DFT results

| compound | system | method | remark | binding energy of the Co 2p3/2 photoemission line (zero at the Fermi level, calibrated using one measured line) [eV] |
|---|---|---|---|---|
| pristine cobalt (0001) substrate | surface Co atom (bonded to 9 Co, and to C of the adsorbate; 0.1 Å above the adsorbate-free surface's top heavy atom; one of 3 alike) beside reacted AlHMe2 (split into CH3Al (on Co), H (on Co) and CH3 (on Co)), θ = 1.19 nm⁻² | RPBE ΔSCF on r2SCAN+rVV10 geometries | its lab check passed, but had no case like this; its calibration, in a metal, may not carry over; other products may be lower; about the mean of a spin-split line | 778.18 |